First-principles data

Formula  Space group  Method  Volume [Å³ per atom]
SnSi5N8  Pm  r2SCAN+SOC  11